Calculated properties

PtHg intermetallic in #123, (110) surface plane, thickness t = 8.4 Å by HSE06 -> calculated VBM–CBM gap 0.0 eV
zirconium aluminum silicide (Zr₂AlSi₂) in #15, (010) surface plane, thickness t = 7.8 Å by HSE06 -> calculated VBM–CBM gap 0.0 eV
La₃Pd₂CuAl₃ intermetallic in #189, (101̄0) surface plane, thickness t = 18.8 Å by HSE06 -> calculated VBM–CBM gap 0.0 eV
Ta₂Co₂Al intermetallic in #127 by PBEsol+DMFT -> calculated VBM–CBM gap 0.0 eV
CaCo₂Sn₂ intermetallic in #139, (101) surface plane, thickness t = 3.9 Å by PBEsol+DMFT -> calculated VBM–CBM gap 0.0 eV
Zr₅Cu₂Al intermetallic in #139, (100) surface plane, thickness t = 6.4 Å by HSE06 -> calculated VBM–CBM gap 0.0 eV
strontium magnesium antimonide (Sr₂MgSb₂) in #36, (110) surface plane, thickness t = 9.2 Å by HSE06 -> calculated VBM–CBM gap 1.2 eV
zirconium copper aluminum silicide (Zr₃CuAl₃Si₂) in #189, (101̄0) surface plane, thickness t = 11.6 Å by PBEsol -> calculated VBM–CBM gap 0.0 eV
Hf4Se5S3 in Pm by RS-DDH -> calculated VBM–CBM gap 1.1 eV
Nb₄Sn₃ intermetallic in #139, (101) surface plane, thickness t = 10.6 Å by HISS -> calculated VBM–CBM gap 0.0 eV
scandium bismuth telluride (Sc₅BiTe₄) in #71, (010) surface plane, thickness t = 5.8 Å by PBEsol -> calculated VBM–CBM gap 0.0 eV
Zr₂N₂O in #139, (100) surface plane, thickness t = 10.0 Å by HISS -> calculated VBM–CBM gap 3.7 eV
Ba4In2Te3Se5 in P1 by r2SCAN -> calculated VBM–CBM gap 0.0 eV
yttrium gallium silicide (Y₃GaSi₃) in #44, (010) surface plane, thickness t = 10.4 Å by HISS -> calculated VBM–CBM gap 0.0 eV
BaSr3Zn8Al2Sn6 in Fmm2 by HSE06 -> calculated VBM–CBM gap 0.0 eV
Ba₃Pd₃Cu intermetallic in #12 by PBEsol -> calculated VBM–CBM gap 0.0 eV